First-principles data

Crystal; Symmetry; Method; Result
Na2Dy3O(BO3)3; #1; DFT (PBEsol); "maximum longitudinal piezoelectric stress coefficient 0.83 C m⁻²; hydrostatic piezoelectric coefficient d_h 4.7 pC/N; maximum thickness-mode coupling k_t² for longitudinal bulk acoustic waves 3.4 %; largest squared coupling factor of the thickness-shear mode 4.5 %; maximum e31,f 0.86 C m⁻²; largest ratio of the squared effective piezoelectric coefficient e31,f to the absolute permittivity 6.2 GPa"
FrV3O6(TeO3)2; P63; DFT (r2SCAN); "maximum longitudinal piezoelectric stress coefficient 0.38 C m⁻²; d_33,max 3.4 pC/N; g_33,max 30.9 mV m/N; maximum shear-mode piezoelectric charge coefficient 3.8 pC/N; hydrostatic piezoelectric coefficient d_h 9.6 pC/N; maximum thickness-mode coupling k_t² for longitudinal bulk acoustic waves 2.1 %"
Na2ZnSiS4; #82; DFT (PBEsol); "maximum longitudinal piezoelectric stress coefficient 0.60 C m⁻²; hydrostatic piezoelectric coefficient d_h 0.0 pC/N; maximum thickness-mode coupling k_t² for longitudinal bulk acoustic waves 6.9 %; maximum e31,f 1.69 C m⁻²"
BaAlO(BO3); #143; DFT (PBEsol); "maximum longitudinal piezoelectric stress coefficient 1.59 C m⁻²; d_33,max 52.4 pC/N; g_33,max 331.2 mV m/N; maximum shear-mode piezoelectric charge coefficient 48.3 pC/N; hydrostatic piezoelectric coefficient d_h 39.9 pC/N; maximum thickness-mode coupling k_t² for longitudinal bulk acoustic waves 45.5 %"
Na3Li4Mg3Cl13; #173; DFT (r2SCAN); "maximum longitudinal piezoelectric stress coefficient 0.14 C m⁻²; d_33,max 9.3 pC/N; g_33,max 190.1 mV m/N; maximum shear-mode piezoelectric charge coefficient 21.2 pC/N; hydrostatic piezoelectric coefficient d_h 4.5 pC/N; maximum thickness-mode coupling k_t² for longitudinal bulk acoustic waves 1.6 %"
RbSbP2Se6; P21; DFT (r2SCAN); "maximum longitudinal piezoelectric stress coefficient 0.29 C m⁻²; d_33,max 14.7 pC/N; g_33,max 149.8 mV m/N; maximum shear-mode piezoelectric charge coefficient 23.8 pC/N; hydrostatic piezoelectric coefficient d_h 15.0 pC/N; maximum thickness-mode coupling k_t² for longitudinal bulk acoustic waves 4.0 %"
NaHoTi2O6; #31; DFT (PBEsol); "maximum longitudinal piezoelectric stress coefficient 5.79 C m⁻²; d_33,max 48.4 pC/N; g_33,max 48.8 mV m/N; maximum shear-mode piezoelectric charge coefficient 114.5 pC/N; hydrostatic piezoelectric coefficient d_h 11.7 pC/N; maximum thickness-mode coupling k_t² for longitudinal bulk acoustic waves 17.4 %"
WTeO5; #4; DFT (r2SCAN); "maximum longitudinal piezoelectric stress coefficient 3.01 C m⁻²; d_33,max 114.4 pC/N; g_33,max 152.2 mV m/N; maximum shear-mode piezoelectric charge coefficient 282.9 pC/N; maximum thickness-mode coupling k_t² for longitudinal bulk acoustic waves 40.9 %; largest squared coupling factor of the thickness-shear mode 82.5 %"
CeZr2O6; Pca21; DFT (PBEsol); "maximum longitudinal piezoelectric stress coefficient 0.74 C m⁻²; d_33,max 1.4 pC/N; g_33,max 4.6 mV m/N; maximum shear-mode piezoelectric charge coefficient 4.8 pC/N; hydrostatic piezoelectric coefficient d_h 3.6 pC/N; maximum thickness-mode coupling k_t² for longitudinal bulk acoustic waves 0.5 %"
NaAsF4; C2; DFT (PBEsol); "maximum longitudinal piezoelectric stress coefficient 0.40 C m⁻²; d_33,max 22.7 pC/N; g_33,max 543.3 mV m/N; maximum shear-mode piezoelectric charge coefficient 35.5 pC/N; hydrostatic piezoelectric coefficient d_h 11.7 pC/N; maximum thickness-mode coupling k_t² for longitudinal bulk acoustic waves 11.8 %"
Li2SO4·H2O; #1; DFT (PBEsol); "maximum longitudinal piezoelectric stress coefficient 0.62 C m⁻²; d_33,max 12.5 pC/N; g_33,max 233.1 mV m/N; maximum shear-mode piezoelectric charge coefficient 25.6 pC/N; hydrostatic piezoelectric coefficient d_h 6.3 pC/N; maximum thickness-mode coupling k_t² for longitudinal bulk acoustic waves 11.7 %"
LiY3SiSe6S; P21; r²SCAN+rVV10; "maximum longitudinal piezoelectric stress coefficient 1.51 C m⁻²; d_33,max 47.1 pC/N; g_33,max 207.6 mV m/N; maximum shear-mode piezoelectric charge coefficient 52.1 pC/N; hydrostatic piezoelectric coefficient d_h 9.4 pC/N; maximum thickness-mode coupling k_t² for longitudinal bulk acoustic waves 17.9 %"
K5Ti3O6F5; P21; r²SCAN+rVV10; "maximum longitudinal piezoelectric stress coefficient 3.26 C m⁻²; d_33,max 102.1 pC/N; g_33,max 186.8 mV m/N; maximum shear-mode piezoelectric charge coefficient 251.5 pC/N; hydrostatic piezoelectric coefficient d_h 14.6 pC/N; maximum thickness-mode coupling k_t² for longitudinal bulk acoustic waves 39.7 %"
Ba2Nb3VO12; #1; DFT (r2SCAN); "maximum longitudinal piezoelectric stress coefficient 1.32 C m⁻²; d_33,max 22.5 pC/N; g_33,max 107.6 mV m/N; maximum shear-mode piezoelectric charge coefficient 35.0 pC/N; hydrostatic piezoelectric coefficient d_h 11.3 pC/N; maximum thickness-mode coupling k_t² for longitudinal bulk acoustic waves 6.5 %"
Ba(OH)Br; P63mc; DFT (r2SCAN); "maximum longitudinal piezoelectric stress coefficient 0.23 C m⁻²; hydrostatic piezoelectric coefficient d_h 1.0 pC/N; maximum thickness-mode coupling k_t² for longitudinal bulk acoustic waves 2.4 %; lowest eigenvalue of the piezoelectric strain tensor d_3jk (field along polar axis 3) -2.0 pC/N; maximum e31,f 0.35 C m⁻²"
RbBe2F5; P31m; DFT (PBEsol); "maximum longitudinal piezoelectric stress coefficient 0.06 C m⁻²; hydrostatic piezoelectric coefficient d_h 3.5 pC/N; maximum thickness-mode coupling k_t² for longitudinal bulk acoustic waves 0.4 %; lowest eigenvalue of the piezoelectric strain tensor d_3jk (field along polar axis 3) 0.6 pC/N; largest squared coupling factor of the thickness-shear mode 0.3 %; maximum e31,f 0.08 C m⁻²"